Simulation summary

BeHgS2 in Pmn21, orthorhombic, (010)-oriented surface, 15.3-Å-thick slab
functional: HISS
E_vac − E_CBM: 3.72 eV

OsTlO3 in R-3, (11-20) surface, 8.2 Å film
functional: DFT (r2SCAN)
E_vac − E_CBM: 4.33 eV

RbK2P in Fm-3m, cubic, (110)-oriented surface, 16.8-Å-thick slab
functional: r2SCAN+SOC
E_vac − E_CBM: 1.80 eV

radium oxide in Fm-3m, cubic, (110)-oriented surface, 10.0-Å-thick slab
functional: DFT (PBEsol)
E_vac − E_CBM: 1.53 eV

Ba2CrO3F in P4/nmm, tetragonal, (100)-oriented surface, 3.9-Å-thick slab
functional: DFT (PBEsol)
E_vac − E_CBM: 1.47 eV

In2HfSe3 in P21/m, monoclinic, nanosheet, N = 2 layers
functional: HISS+SOC
E_vac − E_CBM: 3.50 eV

Cs2SnCl4Br2 in I4/mmm, tetragonal, (100)-oriented surface, 11.3-Å-thick slab
functional: DFT (r2SCAN)
E_vac − E_CBM: 4.50 eV

In2AlNP2 in Imm2, (010) surface, 7.9 Å film
functional: HISS
E_vac − E_CBM: 3.90 eV

TiSnS2Se2 in Imm2, orthorhombic, (110)-oriented surface, 15.3-Å-thick slab
functional: DFT (PBEsol)
E_vac − E_CBM: 5.55 eV

half-Heusler TiRhSb, (110)-oriented surface, 10.7-Å-thick slab
functional: r2SCAN+D3(BJ)-ATM
E_vac − E_CBM: 4.11 eV

Cd3S2Se in Fdd2, (010) surface, 18.8 Å film
functional: DFT-LDA
E_vac − E_CBM: 4.92 eV

LiAuS2 in C2/m, (010) surface, 12.4 Å film
functional: hybrid DFT (HSE06)
E_vac − E_CBM: 4.01 eV

AuBiO2, (001) surface slab, thickness: approx. 12 Å, indexing: ordered cell, substitution: Sb for outermost Bi
functional: MGGAC
E_vac − E_CBM: 3.79 eV

stannite copper cadmium germanium selenide in I-42m, tetragonal, (100)-oriented surface, 8.6-Å-thick slab
functional: DFT (r2SCAN)
E_vac − E_CBM: 4.84 eV

Mg6S5Se in C2/m, monoclinic, (010)-oriented surface, 5.5-Å-thick slab
functional: HSE12s
E_vac − E_CBM: 3.65 eV

LaAgO in P4/nmm, tetragonal, (100)-oriented surface, 10.0-Å-thick slab
functional: hybrid DFT (HSE06)
E_vac − E_CBM: 2.17 eV

ordered Hg0.5Zn0.5Se, (100) surface slab, ~11 Å thick ({10-10} of the parent hexagonal lattice), outermost Se replaced by Te
functional: HSEsol
E_vac − E_CBM: 4.17 eV

RhAsP in P21/c, monoclinic, (100)-oriented surface, 10.9-Å-thick slab
functional: hybrid DFT (HSE06)
E_vac − E_CBM: 5.13 eV

ZrSnSe4 in P21/m, monoclinic, nanosheet, N = 2 layers
functional: optB86b-vdW
E_vac − E_CBM: 5.37 eV

ordered SnS1.5Se0.5 in Cm, monoclinic, nanosheet, 1-layer-thick film
functional: DFT-LDA
remark: doubtful
E_vac − E_CBM: 5.64 eV

SrCo2N2 in I4/mcm, (100) surface, 12.0 Å film
functional: HISS+SOC
E_vac − E_CBM: 2.65 eV

ordered Ga0.75Al0.25P0.5Sb0.5 in R3m, rhombohedral, (11-20)-oriented surface, 10.2-Å-thick slab
functional: DFT (PBEsol)
E_vac − E_CBM: 4.37 eV

ordered Sn0.5Ge0.5S0.75Se1.25 in Pm, monoclinic, nanosheet, 1-layer-thick film
functional: HSE06+D3
remark: doubtful
E_vac − E_CBM: 5.45 eV

NaBC in P63/mmc, hexagonal, (11-20)-oriented surface, 8.4-Å-thick slab
functional: HISS
E_vac − E_CBM: 1.21 eV